{"formula": "hexagonal SrPd3Au2 intermetallic", "sg": "P6/mmm", "case": "neutral Au vacancy defect (VAu), calculated in a cell of 36 atoms", "xc": "PBEsol", "density of states within about 0.4 eV of the Fermi level [states/eV per atom]": 0.601}
{"formula": "trigonal Pd2AuAgSn4 intermetallic", "sg": "P-3m1", "case": "neutral interstitial C atom (C_i), calculated in a cell of 32 atoms", "xc": "PBEsol", "density of states within about 0.4 eV of the Fermi level [states/eV per atom]": 0.379}
{"formula": "monoclinic Sc5Ga3 intermetallic", "sg": "C2/m", "case": "In dopant on a Ga site (InGa) (site 2 of 2), substituted fraction x = 1/12", "xc": "HSE06", "density of states within about 0.4 eV of the Fermi level [states/eV per atom]": 0.573}
{"formula": "PdIn", "sg": "Pm-3m", "case": "Ti substituting for In, 25% Ti", "xc": "r2SCAN+SOC", "density of states within about 0.4 eV of the Fermi level [states/eV per atom]": 0.786, "net spin moment of the cell [μB]": 0.056, "largest spin moment on one atom [μB]": 0.038}
{"formula": "hexagonal Pt5In intermetallic", "sg": "P-62m", "case": "Co dopant on a Pt site (CoPt) (next to 3 In and 9 Pt), with 6.67% cobalt", "xc": "r²SCAN", "density of states within about 0.4 eV of the Fermi level [states/eV per atom]": 0.754, "spin polarisation near the Fermi level [%]": -13.28, "net spin moment of the cell [μB]": 3.358, "largest spin moment on one atom [μB]": 2.313}
{"formula": "Ca2YAu3", "sg": "C2/m", "case": "La substituting for Y, 1 in 4", "xc": "r2SCAN+SOC", "density of states within about 0.4 eV of the Fermi level [states/eV per atom]": 0.549}
{"formula": "rhombohedral Hf2RhAl3 intermetallic", "sg": "R-3m", "case": "neutral Rh antisite on the Hf site (RhHf), calculated in a cell of 24 atoms", "xc": "TASK", "density of states within about 0.4 eV of the Fermi level [states/eV per atom]": 0.523}
{"formula": "orthorhombic CaCoGa4 intermetallic", "sg": "Cmcm", "case": "Ge dopant on a Ga site (GeGa) (4-fold site), with 6.25% germanium", "xc": "HSE06", "density of states within about 0.4 eV of the Fermi level [states/eV per atom]": 0.346}
{"formula": "Ti3Pt5", "sg": "P4/mmm", "xc": "rSCAN", "density of states within about 0.4 eV of the Fermi level [states/eV per atom]": 0.536}
{"formula": "rhombohedral Sc3RhPt3 intermetallic", "sg": "R-3", "case": "Zr dopant on a Sc site (ZrSc), with 16.7% zirconium", "xc": "HSE12s", "density of states within about 0.4 eV of the Fermi level [states/eV per atom]": 0.404}
{"formula": "orthorhombic LaCuIn3 intermetallic", "sg": "Fmm2", "xc": "BEEF-vdW", "density of states within about 0.4 eV of the Fermi level [states/eV per atom]": 0.422}
{"formula": "trigonal NiCuAl3 intermetallic", "sg": "P3m1", "case": "Fe dopant on a Ni site (FeNi), with 16.7% iron", "xc": "r²SCAN", "density of states within about 0.4 eV of the Fermi level [states/eV per atom]": 0.215}
{"formula": "4Hb-tantalum diselenide", "case": "Au dopant on a Ta site (AuTa) (site 2 of 2), substituted fraction x = 1/12", "xc": "BEEF-vdW", "density of states within about 0.4 eV of the Fermi level [states/eV per atom]": 0.584}
{"formula": "trigonal Fe2Si (diiron silicide)", "sg": "P-3m1", "case": "Os dopant on a Fe site (OsFe) (next to 8 Fe), substituted fraction x = 1/24", "xc": "LDA", "density of states within about 0.4 eV of the Fermi level [states/eV per atom]": 0.998, "spin polarisation near the Fermi level [%]": -6.75, "net spin moment of the cell [μB]": 22.77, "largest spin moment on one atom [μB]": 2.512}
{"formula": "orthorhombic Y3Zn2Al3 intermetallic", "sg": "Cmcm", "case": "neutral Al antisite on the Y site (AlY) (next to 5 Al, 6 Y and 4 Zn), calculated in a cell of 48 atoms", "xc": "mTASK", "density of states within about 0.4 eV of the Fermi level [states/eV per atom]": 0.451}
{"formula": "hexagonal AlB2 (aluminum diboride)", "sg": "P6/mmm", "case": "Sn dopant on an Al site (SnAl), substituted fraction x = 1/8", "xc": "r²SCAN", "density of states within about 0.4 eV of the Fermi level [states/eV per atom]": 0.136}
{"formula": "rhombohedral Ta4MoSSe9", "sg": "R3m", "case": "neutral S antisite on the Se site (SSe) (site 1 of 9), calculated in a cell of 45 atoms", "xc": "TASK", "density of states within about 0.4 eV of the Fermi level [states/eV per atom]": 0.489}
{"formula": "triclinic zirconium zinc oxide Zr4Zn2O", "sg": "P-1", "xc": "HSE12s", "density of states within about 0.4 eV of the Fermi level [states/eV per atom]": 0.609}
{"formula": "Hf6NS", "sg": "P-31c", "xc": "r²SCAN", "density of states within about 0.4 eV of the Fermi level [states/eV per atom]": 0.469}
{"formula": "monoclinic TaW3S2Se6", "sg": "Pm", "case": "As dopant on a Se site (AsSe) (site 5 of 6), substituted fraction x = 1/12", "xc": "rVV10", "density of states within about 0.4 eV of the Fermi level [states/eV per atom]": 0.455}
{"formula": "tetragonal Co5Pt3Pd2 intermetallic", "sg": "P4/mmm", "xc": "SOGGA11", "density of states within about 0.4 eV of the Fermi level [states/eV per atom]": 1.273, "spin polarisation near the Fermi level [%]": -60.84, "largest spin moment on one atom [μB]": 1.862}
{"formula": "tetragonal NpSn3 intermetallic", "sg": "P4/mmm", "xc": "PBEsol", "density of states within about 0.4 eV of the Fermi level [states/eV per atom]": 1.782, "largest spin moment on one atom [μB]": 3.660, "experiment": "NpSn3 (AuCu3 type, Pm-3m): ordered moment = 0.29 μB (for Np, from Mössbauer effect, not neutrons)"}
{"formula": "trigonal tin silicide Sn3Si5", "sg": "P3m1", "case": "neutral Sn vacancy defect (VSn) (next to 4 Sn), calculated in a cell of 32 atoms", "xc": "LDA", "remark": "doubtful", "density of states within about 0.4 eV of the Fermi level [states/eV per atom]": 0.229}
{"formula": "YRh5SnP2", "sg": "P4/mmm", "case": "Ga substituting for Sn, 1 in 4", "xc": "r²SCAN", "density of states within about 0.4 eV of the Fermi level [states/eV per atom]": 0.431}
{"formula": "Ti2NbMo5", "sg": "I4/mmm", "case": "Zr substituting for Nb, 1 in 4", "xc": "mBEEF", "density of states within about 0.4 eV of the Fermi level [states/eV per atom]": 0.989}
{"formula": "Rh6Al6Si2Ge", "sg": "R-3", "xc": "r²SCAN", "density of states within about 0.4 eV of the Fermi level [states/eV per atom]": 0.375, "energy of mixing from Rh2Al2Si and Rh2Al2Ge in the P-3m1 structure [meV/atom]": 1.135}
{"formula": "monoclinic Mn3Co7Pt2 intermetallic", "sg": "Pm", "xc": "r²SCAN", "density of states within about 0.4 eV of the Fermi level [states/eV per atom]": 0.883, "spin polarisation near the Fermi level [%]": -38.08, "largest spin moment on one atom [μB]": 3.394}
{"formula": "rhombohedral MgY4Zn2Al intermetallic", "sg": "R-3m", "xc": "r2SCAN-L", "density of states within about 0.4 eV of the Fermi level [states/eV per atom]": 0.813}
{"formula": "cubic Nb9Mo7 intermetallic", "sg": "Pm-3m", "case": "Cr dopant on a Mo site (CrMo) (site 2 of 3), substituted fraction x = 1/14", "xc": "r²SCAN", "density of states within about 0.4 eV of the Fermi level [states/eV per atom]": 0.773}
{"formula": "orthorhombic Sr2IrAuIn4 intermetallic", "sg": "Amm2", "case": "neutral In vacancy defect (VIn) (12-fold site), calculated in a cell of 32 atoms", "xc": "optPBE-vdW", "density of states within about 0.4 eV of the Fermi level [states/eV per atom]": 0.517}
{"formula": "orthorhombic Ca2Pt4AuSn3 intermetallic", "sg": "C222", "xc": "HSE06", "density of states within about 0.4 eV of the Fermi level [states/eV per atom]": 0.339}
{"formula": "monoclinic HfTe3 (hafnium tritelluride)", "sg": "P21/m", "xc": "rev-vdW-DF2", "density of states within about 0.4 eV of the Fermi level [states/eV per atom]": 0.351}